Calculated properties

With HISS, we obtain for a (100)-oriented surface of KLiMgO2 [C2/m] (t_film = 9.3 Å) a calculated energy gap of 4.72 eV. With HSE12s, we obtain for a (100)-oriented surface of Mg3S2Se [Immm] (t_film = 7.4 Å) a calculated lowest direct band-gap energy E_dir of 2.594 eV.